Simulation summary

polar orthorhombic Hf0.5Zr0.5O2 (space group 29) with cation-site Y at 6.25% and compensating O vacancies on 1.56% of the O sublattice, (001) film at 0% biaxial strain, one quasi-random Hf15Zr15Y2O63 cell, uniform polarization reversal with oxygen crossing the cation planes, through Pbcm
functional: r²SCAN+rVV10
mean travel of the anions relative to the cations: 0.708 Å
effective charge of an anion over its travel: -2.02 e

the gas-phase dissociative ionization e⁻ + ScCl3(AsH3) → ScCl3 + AsH3⁺ + 2 e⁻
functional: r²SCAN-D4//ωB97X-D3(BJ)
remark: not checked against measurements
thermochemical threshold energy at 0 K: 10.50 eV

bilayer of a-HfO2 on top of a-In2O3, O atom (bonded to 3 In at 2.05 to 2.16 Å; 2.5 Å from the defect's centre; 2.7 Å into the amorphous In2O3 from the interface) at an O vacancy with added NH (charge +2; 1.3 Å into the amorphous In2O3 from the interface) in a stack
functional: HSE06
remark: one small model of the interface; includes a wider rearrangement of the stack
intrinsic-atomic-orbital (IAO) charge of O (ground state): -0.83 e

amorphous Al2O3 with 7.2×10¹⁴ OH/cm², reaction SiH4 → SiH3* + H*, 1.11 nm² cell
functional: r²SCAN+rVV10
remark: this method missed its lab check on barriers; includes a surface proton's move; one patch of a glass that a learned potential made; the slab has a lower form
activation barrier (from the adsorbed state): 0.96 eV

low-cristobalite SiO2(101) (single-silanol coverage: 4.9 nm⁻²), band of the antisymmetric Hf-O stretch of O bonded to two Hf (mixed with the motion of the slab's own bonds; one mode per cell) at the reacting site after the step Hf-O-H* + HfCl4 → Hf-O-HfCl3* + HCl (earlier: HfCl4 binds at O-H and loses Cl as HCl, then H2O replaces the grafted group's Cl with OH, releasing HCl (three times)), 1.6 nm² cell
functional: r²SCAN+rVV10
remark: not checked against measurements; the product may have lower forms; less sure, as it couples to atoms that were held
infrared intensity (per cell, field normal to the surface): 37 km/mol

H/Si(100)-(2×1) with H-Si-Si-H dimers, etch step (*Si)2(*SiH)SiF + HF(g) + H2O(g) → (*Si)2SiF2 + *SiH2 + H2O(g) (HF breaking the Si-Si dimer bond, with H2O as the proton's relay; doped with As; As in place of a subsurface Si, two bonds from the site), 1.18 nm² cell
functional: HSE06-D3(BJ)//r²SCAN+rVV10
remark: a state is metallic, and so sensitive to the k-mesh; for very heavy doping, and the dopant's effect is uncertain by about 0.1 eV; its electronic state is in doubt; its k-points omit Γ, so the gap may be too wide
theoretical gap of the thin slab with its surface states (after the step, with any gaseous product gone): 0.06 eV

β-Si3N4(0001) functionalized with NH2 at 6.0/nm² and NH at 6.0/nm², band of the scissor of NH2 bonded to Mo (one mode per cell) at the reacting site after the step N-MoCl4* + NH3 → N-MoCl3(NH2)* + HCl (earlier: MoCl5 binds at N-H and loses Cl as HCl; one surface proton had also moved), 1.5 nm² cell
functional: r²SCAN+rVV10
remark: such values missed their lab check in r2SCAN+rVV10; the product may have lower forms
harmonic wavenumber: 1514 cm-1
harmonic wavenumber with D in place of H: 1131 cm-1

SiMe3(OMe) adsorbed on Mo(110), with half a layer of O in threefold hollows (2×1), coverage 0.89 per nm², reacted: split into SiC3H9 (on O) and CH3O (on Mo), 1 Si-O bond opened
functional: rev-vdW-DF2
remark: not checked against measurements; other products may be lower
reactive adsorption energy from the gas (negative if exothermic): -1.72 eV

reaction Ru(chd)(CO)3* → Ru(cyclo[CH2CHCHCHCHCH])(CO)3* + H* on Ru(0001) precovered with 7.5 CO per nm², 1.59 nm² cell, chd: 1,3-cyclohexadiene
functional: optB88-vdW//rev-vdW-DF2
remark: the same calculation in rev-vdW-DF2 missed its lab check on clean surfaces' barriers; the barrier may be too high, as the path starts above the reactants' lowest state; it binds differently on the clean surface; the clean surface's cell may differ in width
energy of the transition state less that on the clean surface, both relative to the gas: 1.35 eV

a-In–Ga–Zn–O with cation ratio In:Ga:Zn = 2:1:2, O atom (bonded to 3 In and 1 Zn; 2.59 Å from the defect) at interstitial H (charge +1; as a hydroxyl; nearest metals Zn at 2.4 Å, In at 2.5 Å, Ga at 2.5 Å, Ga at 2.5 Å and Zn at 2.6 Å)
functional: r²SCAN
remark: such values missed their lab check; a learned potential made the glass; the sign means little, as η is near 1
quadrupole coupling C_Q of ¹⁷O: -1.81 MHz
field-gradient asymmetry η: 0.95

N2O → N2 + O (gas phase), parent molecule: nitrous oxide
functional: r²SCAN-D4//ωB97X-D3(BJ)
remark: not checked against measurements
bond dissociation energy at 0 K: 2.22 eV

amorphous In-Ga oxide (In:Ga = 3:1), O atom (bonded to 3 In at 1.99 to 2.17 Å), defect-free, quenched sample 4
functional: HSE06 on r²SCAN geometries
remark: such values missed their lab check; a learned potential made the glass
quadrupole coupling C_Q of ¹⁷O: 5.77 MHz

polar orthorhombic HfO2 (space group 29) with cation-site Ba at 3.12% and compensating O vacancies on 1.56% of the O sublattice, (111) film at +3% biaxial strain, one quasi-random Hf31BaO63 cell, uniform polarization reversal with the polar and spacer layers swapping roles
functional: PBEsol
remark: not checked against measurements
switching barrier: 47.2 meV per formula unit
energy of the reversed state relative to the start, with the dopants left in place: 11.6 meV per formula unit
spontaneous polarization (half the charge switched along c): 41.2 μC/cm²

interstitial H in amorphous In-Ga-Zn-O with an In:Ga:Zn atomic ratio of 2:2:1, 168-atom sample no. 6, Fermi level at the conduction band minimum, against ½H2
functional: DD-PBE0
remark: a learned potential made the glass; the activation energy is too high, to judge by measurements; corrected for the glass's own relaxation
lowest formation energy plus long-range migration barrier (charge +1): 0.56 eV

cubic In2O3, N(i) center, charge 0, spin 1/2, about C1 symmetry, nucleus: In with 5 O at 2.11 to 2.21 Å and 1 N at 2.40 Å, 2.4 Å from the atom with the most spin
functional: DD-PBE0 on HSE06 geometries
remark: the sign means little, as η is near 1
quadrupole coupling eQVzz/h of ¹¹⁵In: 99.0 MHz

elementary step AlHCl2* + * → AlHCl* + Cl* on Ir(111)
functional: optB88-vdW//rev-vdW-DF2
remark: this method puts whole depositions too far uphill; a bond is so stretched that an adsorbate may be little more than its pieces
reaction energy (each species adsorbed separately): 0.15 eV